The H$_{\mathrm{i}}$-F$_{\mathrm{i}}$ associate in monoclinic zirconium dioxide (charge +1, spin 1/2, about C1 symmetry, nucleus: Zr with 7 O at 2.05 to 2.28 Å, 4.29 Å from the atom with the most spin) was studied in r2SCAN on HSE06 geometries (remark: the isotropic part lacks core polarization; in a test radical the isotropic part was over 25% off the all-electron value), where its axial hyperfine parameter b of ⁹¹Zr (defined by A∥ = a + 2b) equals -3.13 MHz.